First-principles data

compound	space group	case	theory	theoretical lowest direct bandgap [eV]
Ge6SSe3Te2	Pm	-	DFT (PBE)	0.212
ordered In0.5Ga0.5BN2	P3m1, no. 156	-	HSE06 hybrid DFT	2.020
HgZnS2	P3m1	-0.5% biaxial strain in the (10-10) plane	HSE06@PBE	1.465
ordered Al0.5Ga0.5P0.5As0.5	Pmc2_1, no. 26	under 2 GPa	HSE06@PBE	2.046